Computed values

When Va_{V}⁰ in NbTaVC₃ (P3m1, #156) (simulation box of 24 atoms) is calculated with DFT-r2SCAN, the mean radial displacement of the defect's first coordination shell (positive outward) is 0.054 Å and the maximum atomic displacement in the host lattice is 0.120 Å.
We ran DFT-PBE on the (010) surface of RhPtO4 (Cmmm) (9.7 Å film) and found that its average nearest-neighbor distance is 1.979 Å, its film thickness (nucleus to nucleus) is 8.967 Å and its shortest nearest-neighbor distance is 1.925 Å.
When BiAgCs₂ (Cmcm, #63) is calculated with DFT-r2SCAN (remark: doubtful: it includes the strain energy of another functional's geometry), the ΔE_f is -0.43 eV per atom.
We ran DFT-PBE on AlB₄Sb₅ (Cm, #8) and found that its density of states within about 0.4 eV of the Fermi energy is 0.110 states/eV per atom.
We ran MACE-MPA-0 (machine-learned potential) on the (100) surface of Na2HgO2 (I4/mmm) (3.5 Å film) and found that its surface formation energy is 0.34 J/m^2.
When a sheet of GeSnSTe (Amm2) (1 layer) is calculated with r²SCAN+rVV10 (remark: doubtful), the E_vac − E_CBM is 3.71 eV.
When SnGeO₄ (P2₁/c, #14) is calculated with MACE-MPA-0 (machine-learned potential), the volume is 10.2 Å3/atom.
When Mo substituting for Ta in TaRuSb (F-43m) (1 in 8) is calculated with SevenNet-l3i5 (machine-learned potential), the substitution energy is 1.37 eV.
When InSc₃O₆ (Pc, #7) is calculated with DFT-r2SCAN, the ΔE_f is -3.32 eV per atom.
We ran HSE06@PBE on a (112̄0) surface slab of ZnMgSe₂ (thickness ~8 Å, Te replacing the outermost Se atoms) and found that its calculated direct band gap is 3.283 eV.
We ran DFT-PBE on B_{C} in a sheet of carbon (5.56% B doping) and found that its WF is 5.37 eV.
When a Sn₄Ge₃(001) slab (C2/m, #12) (12.3 Å slab) is calculated with DFT-PBEsol, the density of states within about 0.2 eV of the Fermi energy is 0.428 states/eV per atom.
We ran rev-vdW-DF2 on a 2D sheet of Ge₂Al₂S₅ (P3̄m1, #164) (2-layer stack) and found that its cleavage energy E_cl is 0.29 J/m^2.
We ran PET-OMat-S+D3(BJ) (machine-learned potential) on Vac_{Ga}⁰ in zincblende gallium(III) antimonide (F4̄3m, #216) (antimony-rich, 32 atoms/cell) and found that its defect formation energy is 1.56 eV.
When Au_{Ge}⁰ (site 2 of 2) in AuK₃Ge₄ (Pmmn, #59) (supercell size: 32 atoms, reference: pure elements) is calculated with DFT-PBEsol (remark: doubtful), the defect formation energy is 1.57 eV.
We ran SevenNet-l3i5 (machine-learned potential) on Nb₃Ga₂AlN₈ (Pm, #6) and found that its bulk modulus is 89 GPa.
When an AlBN₂(112̄0) slab (R3m, #160) (7.1 Å slab) is calculated with DFT-r2SCAN, the calculated VBM–CBM gap is 2.58 eV.
We ran DFT-r2SCAN on Al₂NiCo (P2₁, #4) and found that its volume is 11.9 Å3/atom.
When the (010) surface of GaAlSb2 (Pmc21) (7.5 Å film) is calculated with DFT-PBE (remark: doubtful: it includes the strain energy of another functional's geometry), the surface formation energy is 0.48 J/m^2.
We ran PET-OMat-S (machine-learned potential) on NiFeB₂ (Amm2, #38) and found that its volume is 7.9 Å3/atom.
When a Ta₂ZrC₃(001) slab (Immm, #71) (9.6 Å slab) is calculated with DFT-PBE, the average nearest-neighbor distance is 2.215 Å, the film thickness (nucleus to nucleus) is 8.146 Å and the shortest nearest-neighbor distance is 2.126 Å.
We ran DFT-PBE on a 2D sheet of ReMoS₄ (C2/m, #12) (2-layer stack) and found that its density of states within about 0.2 eV of the Fermi energy is 0.458 states/eV per atom.
When Vac_{Cu}⁰ in 3R-CuLaO₂ (simulation box of 32 atoms) is calculated with DFT-PBE, the mean radial displacement of the defect's first coordination shell (positive outward) is 0.217 Å and the maximum atomic displacement in the host lattice is 0.217 Å.
We ran optB88-vdW on a bismuth oxyselenide(101) slab (I4/mmm, #139) (3.7 Å slab) and found that its calculated direct band gap is 1.897 eV.